Calculated properties

bare TiN(100), I atom (bonded to Ti of the surface) of reacted HI (split into I (on Ti) and H (on Ti)), coverage 0.86 per nm² by RPBE ΔSCF on r2SCAN+rVV10 geometries (remark: not checked against measurements; other products may be lower) -> I 3d5/2 binding energy shift relative to I bonded to H in gas-phase HI (work function of the adsorbate-free surface added) -5.88 eV
hydroxylated wurtzite ZnO(0001) surface with 5.6 OH per nm² in bridge sites, I atom (in I3Sn; bonded to Sn, and to Zn of the surface; one of 2 alike) of the adsorbed product of the step O-H* + SnI4 → O-SnI3* + HI, adsorbate coverage of 0.92 per nm² by PBEsol ΔSCF on r2SCAN+rVV10 geometries (remark: not checked against measurements; the slab has an unscreened polarization field; the product may have lower forms) -> ΔBE(I 3d5/2) vs. I bonded to Sn in SnI$_{4}$(g) -3.36 eV